Computed values

We ran DFT (r2SCAN) on Ta2F (space group Fmmm, No. 69) and found that its density of states within about 0.4 eV of the Fermi level is 0.612 states/eV per atom.

We ran r²SCAN+rVV10 on the neutral point defect Vac_Se (site 2 of 4) in VCrP2Se8 (space group P1, No. 1) (36-atom host supercell) and found that its density of states within about 0.4 eV of the Fermi level is 0.167 states/eV per atom, its spin polarisation near the Fermi level is 91.14 %, its net spin moment of the cell is 15 μB and its largest spin moment on one atom is 2.987 μB.

When NbSn2S4Se2 (space group P3m1, No. 156) is calculated with optB88-vdW, the density of states within about 0.4 eV of the Fermi level is 0.262 states/eV per atom.

We ran DFT (r2SCAN) on a two-dimensional crystal of Sn2GeTe4Se2 and found that its density of states within about 0.4 eV of the Fermi level is 0.361 states/eV per atom and its energy of mixing from Sn2GeSe6 and Sn2GeTe6 as such sheets is 5.327 meV/atom.

When the neutral point defect V_Te (site 2 of 2) in In4Te3 (tetraindium tritelluride) (space group R-3m, No. 166) (28-atom host supercell) is calculated with DFT-PBEsol, the density of states within about 0.4 eV of the Fermi level is 0.398 states/eV per atom.

When a neutral C vacancy (site 3 of 3) in Ge4SnC3 (space group P3m1) (32-atom cell) is calculated with GFN1-xTB (tight binding), the density of states within about 0.4 eV of the Fermi level is 0.214 states/eV per atom.

We ran DFT-PBEsol on the neutral point defect Si_i in Pt2GeSi (space group Pm, No. 6) (32-atom host supercell) and found that its density of states within about 0.4 eV of the Fermi level is 0.315 states/eV per atom.

When Pt4Pd (space group C2/m, No. 12) is calculated with DFT (r2SCAN) (remark: doubtful), the density of states within about 0.4 eV of the Fermi level is 1.504 states/eV per atom.

When the neutral point defect C_i in LuThAl6 (space group P-6m2, No. 187) (24-atom host supercell) is calculated with r²SCAN+SOC, the density of states within about 0.4 eV of the Fermi level is 0.385 states/eV per atom.

We ran DFT-PBE on Re2MoO9 (space group Cmmm) and found that its density of states within about 0.4 eV of the Fermi level is 0.311 states/eV per atom.

We ran LAK on LuScAsP (space group I-4m2, No. 119) and found that its density of states within about 0.4 eV of the Fermi level is 0.087 states/eV per atom.

We ran DFT-PBEsol on the point defect K_Cs in CsOs2O6 (space group I41/amd, No. 141) (1 out of 4) and found that its density of states within about 0.4 eV of the Fermi level is 0.591 states/eV per atom.

We ran WC on NbMoSe4 (space group P-6m2, No. 187) (remark: doubtful) and found that its density of states within about 0.4 eV of the Fermi level is 0.390 states/eV per atom.

When the point defect B_C in Hf3CN2 (space group P-3m1, No. 164) (1 out of 4) is calculated with DFT-PBEsol, the density of states within about 0.4 eV of the Fermi level is 0.257 states/eV per atom.

When WGeSi (space group I4mm) is calculated with revTPSS, the density of states within about 0.4 eV of the Fermi level is 0.182 states/eV per atom.

We ran DFT-PBEsol on the neutral point defect V_N (site 4 of 4) in Ti3Nb2CN4 (space group Cm, No. 8) (30-atom host supercell) and found that its density of states within about 0.4 eV of the Fermi level is 0.402 states/eV per atom.

We ran DFT-PBE on the neutral point defect Cl_C in BaHfCCl (space group R3m, No. 160) (28-atom host supercell) and found that its density of states within about 0.4 eV of the Fermi level is 0.379 states/eV per atom.

When Y3Sc3FeSbP (space group Pm, No. 6) is calculated with AM05, the density of states within about 0.4 eV of the Fermi level is 1.010 states/eV per atom.

When Ti2GaAs3 (space group P-6m2, No. 187) is calculated with DFT-PBEsol, the density of states within about 0.4 eV of the Fermi level is 0.602 states/eV per atom.

We ran GFN1-xTB (tight binding) on the point defect As_Ge (site 4 of 5) in Si7C2Ge5 (space group R3m, No. 160) (1 out of 15) (remark: doubtful: the cells may differ in a second way, such as a distortion that only some of them made, so their differences needn't come from the stated change) and found that its density of states within about 0.4 eV of the Fermi level is 0.130 states/eV per atom.

We ran revPBE on a neutral W-on-Zr antisite in Zr3W2Si3 (space group P63/mcm) (32-atom cell) and found that its density of states within about 0.4 eV of the Fermi level is 0.572 states/eV per atom.

When Ba2TiRuO6 (space group Fm-3m, No. 225) is calculated with DFT (r2SCAN), the density of states within about 0.4 eV of the Fermi level is 0.216 states/eV per atom, the spin polarisation near the Fermi level is -96.35 % and the largest spin moment on one atom is 1.124 μB.

We ran rSCAN on LiCdPtSn (space group F-43m, No. 216) and found that its density of states within about 0.4 eV of the Fermi level is 0.248 states/eV per atom.

We ran DFT-PBEsol on the point defect Pd_Ir in LiIrGa2 (space group I4/mmm, No. 139) (biaxial ε_∥ = +1.5% on (001), 12.5% Pd) and found that its density of states within about 0.4 eV of the Fermi level is 0.375 states/eV per atom.